With HSE06, we obtain for tetragonal SrCu2 in No. 141 a lowest optical phonon at the zone centre (negative if imaginary) of 81.72 cm⁻¹. Calculations on orthorhombic Sr3PbO4 in No. 38 (+4.5% biaxial strain in the (100) plane, other dimensions held) with r²SCAN (remark: without LO-TO splitting) yield a highest zone-center phonon of 305 cm-1.